First-principles data

crystal	symmetry	case	method	remark	result
La5O2NS4	C2/m, #12	C_N	HSE	further charges may be stable	ε(3+/2+) − Ev 1.32 eV; Ec − ε(3+/2+) 0.95 eV; ε(2+/+) − Ev 1.57 eV; Ec − ε(2+/+) 0.71 eV; ε(+/−) − Ev 1.71 eV; Ec − ε(+/−) 0.56 eV
monoclinic Ba2TiO4	-	Ti_i	r2SCAN with HSE06 band edges	-	ZPL (e⁻ capture at q = +4) 3.32 eV; E_rel (e⁻ capture at q = +4) 0.90 eV; mean phonon energy ħω for electron capture at q = +4 67 meV; lower bound on the electron–phonon coupling strength (Huang–Rhys S) for electron capture at defect charge +4 13.4; configuration-coordinate crossing-point barrier for electron capture by the +4 charge state 1.64 eV; emission maximum assuming radiative electron capture by a center of charge +4 2.43 eV